Simulation summary

gas-phase ion-pair formation e⁻ + YCp2Br → YCp2⁺ + Br⁻ + e⁻
functional: ωB97M-V//ωB97X-D3(BJ)
remark: not checked against measurements
thermochemical threshold at 0 K: 6.36 eV

first transition state in the aqueous cleavage of the Si-O bond of Si(OSiH3)(CH3)2-OSiH3 (a cluster model of a low-k organosilicate) by HF with H3PO4, 3 further explicit waters, etchant at 1 mol/L, its parts already together, associative path; at this point: Si-F forms and H transfer
functional: B3LYP-D4/C-PCM
Si–O_LG distance (LG: leaving group): 1.761 Å
imaginary frequency (absolute value): 121 1/cm
internuclear distance of the nascent Si–F bond: 2.153 Å
∠(forming bond, bond to LG): 173 degrees

amorphous In-Ga-Zn oxide (In:Ga:Zn = 2:3:1), O atom (bonded to 2 In and 2 Zn; to 2 In and 1 Zn without the defect; 3.50 Å from the defect) at interstitial H (charge -1; as a hydroxyl; nearest metals Zn at 2.3 Å, Zn at 2.4 Å, In at 2.6 Å, Ga at 2.6 Å and Ga at 2.7 Å)
functional: r²SCAN
remark: not checked against measurements; a learned potential made the glass; metals trap two of the electrons, and in HSE06 such forms are almost never as stable as charge +1; includes a lasting rearrangement of the glass; without the cell's charged background, about 0.2 eV higher per unit of positive charge; with the core hole its sign may differ
initial-state ΔBE(O 1s) vs. the O mean in the defect-free film: -0.15 eV
initial-state chemical shift of the O 1s XPS binding energy from the same atom's defect-free value: -0.02 eV

aluminum-assisted abstraction RuCl2(CO)3* + Al* → RuCl(CO)3* + AlCl* on Ru(0001) precovered with 13.2 Al per nm², supercell area of 1.59 nm²
functional: r2SCAN+rVV10//rev-vdW-DF2
remark: the same calculation in rev-vdW-DF2 missed its lab check on clean surfaces' barriers; the surface itself rearranges; the search may have missed a lower arrangement of the layer; only an estimate, as no saddle converged; the clean surface's cell may differ in width
transition-state energy relative to that on the clean surface, both referenced to the gas phase: 0.99 eV

zinc-blende InP (F-43m), Mg on In's site next to interstitial H, charge 0, atom: Mg with 1 H at 2.06 Å and 3 P at 2.44 to 2.45 Å, part of the defect
functional: r²SCAN
Mg Bader charge q (ground state): 1.53 e

monoclinic HfO2, Hf-site Tc, charge -2, spin 1/2, about C1 symmetry, nucleus: Hf with 7 O at 2.03 to 2.27 Å, 3.13 Å from the atom with the most spin
functional: DD-PBE0 on HSE06 geometries
net spin within the atom's Voronoi cell: 0.000 electrons

hydroxylated monoclinic ZrO2(-111), with 4.5 bridging OH per nm², surface O atom (bonded to 3 Zr, and to Hf of the adsorbate; 1.0 Å below the adsorbate-free surface's top heavy atom) beside intact adsorbed Hf(OMe)4, coverage 0.75 per nm²
functional: r2SCAN on r2SCAN+rVV10 geometries
remark: a bond of the surface opens
ground-state QTAIM charge of O: -1.35 e
Bader charge on core-ionised O, counting the hole's positive charge: -0.83 e

antipolar orthorhombic (Pbca) HfO2 with La on 3.12% of the cation sites and V on 3.12% of the cation sites, stress-free, one quasi-random Hf30LaVO64 cell
functional: r2SCAN+rVV10
remark: not checked against measurements
min(a$_{pc}$, b$_{pc}$, c$_{pc}$): 5.002 Å
intermediate pseudo-cubic cell parameter: 5.060 Å
max(a$_{pc}$, b$_{pc}$, c$_{pc}$): 5.224 Å